First-principles data

| formula | symmetry | system | method | integrated spin magnetization in the atom's Voronoi volume [electrons] |
|---|---|---|---|---|
| monoclinic hafnium dioxide | P21/c, no. 14 | Lu_Hf-Ta_Hf associate, charge +1, spin 1/2, about C1 symmetry, nucleus: Hf with 7 O at 2.06 to 2.18 Å, 2.16 Å from the atom with the most spin | DD-PBE0 on HSE06 geometries | -0.013 |
| 4H-SiC | P63mc | Cl on C's site next to Ga on Si's site, 4H polytype, charge +1, spin 1/2, on the hexagonal site of C and the hexagonal site of Si, about Cs symmetry, nucleus: Cl with 3 Si at 2.22 to 2.47 Å and 1 Ga at 2.36 Å, part of the defect, 2.47 Å from the atom with the most spin | PBEsol on HSE06 geometries | 0.022 |